YbAl3 (Pm-3m); LDA; electronic DOS in a window of about ±0.2 eV centered on the Fermi energy 0.280 states/eV per atom; mean Fermi velocity ⟨v_F⟩ 9.700 10⁵ m/s
Zn2Cu4Y3(110) slab (C2/m, #12), 11.6-Å-thick slab; PBEsol; electronic DOS in a window of about ±0.2 eV centered on the Fermi energy 0.725 states/eV per atom
Y2Pt3Cu (P63/mmc), (10-10) surface, 9.4 Å film; HISS; electronic DOS in a window of about ±0.2 eV centered on the Fermi energy 0.383 states/eV per atom
Np2Rh2In (P4/mbm); r2SCAN; electronic DOS in a window of about ±0.2 eV centered on the Fermi energy 1.316 states/eV per atom; spin polarisation in the vicinity of the Fermi level 60.00 %; maximum atom-resolved spin moment 3.521 μB